First-principles data

r2SCAN+U gives F8Fe2Pb (space group I-42m, No. 121) a ΔH_f of -2.60 eV/atom.
DFT (r2SCAN) gives CsN2O8V (space group P2_12_12_1, No. 19) an electron effective mass along the a axis of 0.84 m_e.
DFT (r2SCAN) predicts that FrPaO3 (space group Pm-3m) has a zz component of the Fr electric-field-gradient tensor in its principal axis system of 0.00 ×10²¹ V/m², a zz component of the Pa electric-field-gradient tensor in its principal axis system of 0.00 ×10²¹ V/m², a zz component of the O electric-field-gradient tensor in its principal axis system of 1.52 ×10²¹ V/m², an EFG asymmetry parameter η at the O site of 0.00, a size of the O NMR quadrupolar coupling C_Q of 0.939 MHz and a highest nuclear quadrupole resonance frequency of oxygen of 0.282 MHz.
DFT (r2SCAN) predicts that EuNa10Sn12 (space group I-43m, No. 217) has a ΔH_f of -0.34 eV/atom.
DFT (r2SCAN) gives Ca2GaNi2 (space group Immm, No. 71) (remark: metallic, and in good metals electrons carry most of the heat) a B/G ratio of 1.89, a v_l of 4.69 km s⁻¹, a sound velocity v_T (shear mode) of 2.61 km s⁻¹, an average sound velocity of 2.91 km s⁻¹, a Debye temperature θ_D of 323 K and a minimum lattice thermal conductivity of 0.77 W/m-K.
DFT (r2SCAN) gives NpZrN2Te (space group P21/m) an electron mass parallel to the b-axis of 4.9 m_e, an effective mass of electrons at an angle of 14° to [10−1] of 5.4 m_e and an effective mass of electrons at an angle of 20° to [101] of 20 m_e.
DFT (r2SCAN) predicts that AgCu3Se3 (space group R-3, No. 148) has a zz component of the Se electric-field-gradient tensor in its principal axis system of -7.46 ×10²¹ V/m² and an EFG asymmetry parameter η at the Se site of 0.41.
r2SCAN+rVV10 predicts that Cs4GeP4S12 (space group C2/c, No. 15) has an electron effective mass m* of 2.20 m_e.
r2SCAN+U gives AsMg2MnO6 (space group P1, No. 1) an electron effective mass m* of 5.20 m_e.
hybrid DFT (HSE06) gives Ba2FeO6Sn (space group Fm-3m, No. 225) a largest magnitude of the magnetisation integrated over one Fe-centred atomic sphere of 3.69 μB.
r2SCAN+U predicts that AlCsF6V (space group Imma, No. 74) has a zz component of the Cs electric-field-gradient tensor in its principal axis system of 1.16 ×10²¹ V/m², an EFG asymmetry parameter η at the Cs site of 0.86, a size of the Cs NMR quadrupolar coupling C_Q of 0.096 MHz, a highest nuclear quadrupole resonance frequency of cesium of 0.019 MHz, a zz component of the Al electric-field-gradient tensor in its principal axis system of 1.37 ×10²¹ V/m² and an EFG asymmetry parameter η at the Al site of 0.07.
r2SCAN+rVV10 predicts that CsHoI6Li2 (space group R-3, No. 148) has a V/N of 43.7 Å3/atom.
r2SCAN+U+rVV10 gives ClCoMoO4 (space group P4/nmm, No. 129) an effective hole mass parallel to the ab plane of 4.4 m_e.
DFT (r2SCAN) predicts that Ag2GaSnSr (space group Imm2, No. 44) has a ΔH_f of -0.35 eV/atom.
DFT (r2SCAN) predicts that Ba2O12Pt3Sb (space group R-3m, No. 166) has a zz component of the Ba electric-field-gradient tensor in its principal axis system of -0.58 ×10²¹ V/m², an EFG asymmetry parameter η at the Ba site of 0.00, a size of the Ba NMR quadrupolar coupling C_Q of 3.29 MHz, a highest nuclear quadrupole resonance frequency of barium of 1.65 MHz, a zz component of the Sb electric-field-gradient tensor in its principal axis system of 2.12 ×10²¹ V/m² and an EFG asymmetry parameter η at the Sb site of 0.00.
DFT (r2SCAN) predicts that Ge5La5Pt2 (space group C2/m, No. 12) has an average La Bader charge of 1.52 e, an average Pt Bader charge of -1.32 e and an average Ge Bader charge of -0.99 e.
DFT (r2SCAN) predicts that Ca2In3Sn3 (space group Pmmm, No. 47) has a zz component of the Ca electric-field-gradient tensor in its principal axis system of 0.52 ×10²¹ V/m², an EFG asymmetry parameter η at the Ca site of 0.12, a size of the Ca NMR quadrupolar coupling C_Q of 0.509 MHz and a highest nuclear quadrupole resonance frequency of calcium of 0.109 MHz.
DFT (r2SCAN) predicts that Ba2PdCu3Sb4 (space group P-4m2) has a zz component of the Ba electric-field-gradient tensor in its principal axis system of -1.79 ×10²¹ V/m², an EFG asymmetry parameter η at the Ba site of 0.40, a size of the Ba NMR quadrupolar coupling C_Q of 10.2 MHz, a highest nuclear quadrupole resonance frequency of barium of 5.23 MHz, a zz component of the Pd electric-field-gradient tensor in its principal axis system of 1.03 ×10²¹ V/m² and an EFG asymmetry parameter η at the Pd site of 0.00.
hybrid DFT (HSE06) predicts that Ga3KRb (space group I4/mmm, No. 139) has a calculated direct gap E_g^dir of 0.72 eV and a calculated SOC-corrected band gap of 0.59 eV.
DFT (r2SCAN) predicts that V4AuInC2 (space group P-6m2) has a density of states at the Fermi level with spin-orbit coupling of 0.55 per eV per atom.
r2SCAN+rVV10 predicts that C10H10O3 (space group P-1) has a nearest-neighbour H–O distance of 1.02 angstrom, a nearest-neighbour C–H distance of 1.08 angstrom, a nearest-neighbour C–O distance of 1.24 angstrom and a minimum C–C interatomic distance of 1.35 angstrom.
DFT (r2SCAN) predicts that GaSiTi2 (space group Amm2, No. 38) has a Ti 3d PDOS at E_F (states/eV/Ti atom) of 0.91, a Ga 4s PDOS at E_F (states/eV/Ga atom) of 0.004, a Ga 4p PDOS at E_F (states/eV/Ga atom) of 0.093 and a Si 3p PDOS at E_F (states/eV/Si atom) of 0.051.
DFT (r2SCAN) gives N5Y6 (space group C2/m, No. 12) an elastic stiffness constant C46 of -4.3 GPa.
DFT (r2SCAN) gives B2CaLaNi2Pt6 (space group Cmmm, No. 65) a Pt 5d electron count per atom (filled states) of 8.9, an occupied Pt 5d band center relative to the Fermi level of -4.04 eV, a B 2p electron count per atom (filled states) of 2.6 and an occupied B 2p band center relative to the Fermi level of -5.44 eV.
DFT (r2SCAN) gives hcp Re (space group P63/mmc) a wavelength at the reflectance minimum of 410 nm and a reflectance at the local minimum of the reflection spectrum of 52 %.
r2SCAN+U predicts that 9R-BaMnO3 has a largest local spin moment inside an integration sphere of 2.57 μB. Experimentally, BaMnO3 (hexagonal, P63/mmc) has an ordered moment of 3 μB (for Mn, 1.8 K).
DFT (r2SCAN) predicts that O12Rb2RuTe3 (space group R-3m, No. 166) has a net magnetization of 0.00 μ_B/atom.
DFT (r2SCAN) predicts that SrAg (space group Cmcm) has an incompressibility of 30 GPa.
DFT (r2SCAN) predicts that Ca2Rh3CuSn4 (space group P-4m2) has a ΔH_f of -0.54 eV/atom.
r2SCAN+rVV10 gives Tl2AcNpSe4 (space group P2/m) a mean Bader atomic volume of thallium of 32.3 Å3, a mean Bader atomic volume of actinium of 25.6 Å3, a mean Bader atomic volume of neptunium of 22.8 Å3 and a mean Bader atomic volume of selenium of 35.7 Å3.
DFT (r2SCAN) gives FeSbTe (space group Pmn2_1, No. 31) a ΔH_f of -0.01 eV/atom.
r2SCAN+rVV10 gives CsBiSe2 (space group R-3m) an average Cs Bader charge of 0.77 e, an average Bi Bader charge of 1.19 e and an average Se Bader charge of -0.98 e.